Computed values

the gas-phase ion-pair formation e⁻ + nPrCHO → CH2CH2CHO⁺ (much stretched) + CH3⁻ + e⁻, parent molecule: butanal | B2GP-PLYP-D3(BJ)//ωB97X-D3(BJ) (remark: not checked against measurements; DFT may falsely share the charge between the ion's pieces) | thermodynamic energy threshold E_thr at 0 K 11.79 eV
amorphous form of InGaZnO4, O atom (bonded to 1 In, 1 Ga and 2 Zn; 3.18 Å from the defect) at interstitial H (charge +1; as a hydroxyl; nearest metals Zn at 2.3 Å, Zn at 2.3 Å, Zn at 2.5 Å, In at 2.6 Å and Ga at 2.9 Å) | HSE06 on r2SCAN geometries (remark: such values missed their lab check; a learned potential made the glass) | NQCC C_Q for ¹⁷O 3.16 MHz
NbSi2 (P6222), Nb vacancy | RPBE + defect scattering theory (remark: not checked against measurements) | direction-averaged residual resistivity per atomic percent in the dilute limit 73.7 μΩ cm per at.%
Si-I, point defect Co_i, net magnetization 2 μB (q = +1), 1 μB (q = 0) | DD-r2SCAN (remark: the spin is unsure; such values missed their lab check) | vertical emission energy for radiative electron capture at charge state +1 0.12 eV | vertical photoionization energy for electron emission from charge state 0 0.32 eV | vertical luminescence energy for valence-band hole capture, initial defect charge 0 0.83 eV | vertical hole photoionization energy of the defect in charge state +1 1.03 eV
charge-compensated Mn-doped tetragonal Hf0.5Zr0.5O2 (P42/nmc) with Mn on 9.38% of cation sites and vacancies on 4.69% of O sites, cell and ions relaxed to zero stress, single Zr15Hf14Mn3O61 SQS cell | r2SCAN+rVV10 (remark: the tetragonal cell is distorted, and is tetragonal only on average) | effective coordination number around Mn 5.5 | average bond length lav of Mn 2.202 Å | effective coordination number around Hf 6.7 | average bond length lav of Hf 2.130 Å | effective coordination number around Zr 6.8 | average bond length lav of Zr 2.153 Å
SiH3N(CH3)2* → N(CH3)2* + SiH3* on Si-terminated IrSi(011) (b < a < c) | r2SCAN+rVV10//rev-vdW-DF2 (remark: not checked against measurements; a pose with a barely broken bond is lower) | reaction energy E_rxn, non-interacting separate adsorbates -0.95 eV
bare Mo(110) versus amorphous TiO2 with 4.1 OH per nm², initial uptake of MoCl5 after the inhibitor butylphosphonic acid (100 Pa; a layer with a one-molecule gap in each cell wherever it stays), precursor at 10 Pa | transition-state theory on optB88-vdW//r2SCAN+rVV10 (no better than guessing on published processes) (remark: r2SCAN+rVV10 missed its lab check on sticking probabilities; first steps on ideal surfaces, not a film's selectivity; one patch of a glass that a learned potential made; this approach missed its lab check on selectivity) | lg of the substrate-to-substrate uptake rate ratio, Mo(110) divided by TiO2, T = 250 °C 0.1
O vacancy in the vicinity of the a-InGa3Zn2O8/a-Al2O3 interface, at a depth of 5.0 Å in amorphous InGa3Zn2O8 from interface 1, with 2 Ga and 2 Zn nearest neighbors | HISS (remark: one site in one model; a metastable level in HSE06; the glass itself may hold the carrier; includes a wider rearrangement of the stack; not converged with the cell's size; a lower structure may be missing; the same calculation in HSE06 missed its lab check) | defect level (+2/+1) above EV of a-InGa3Zn2O8 3.69 eV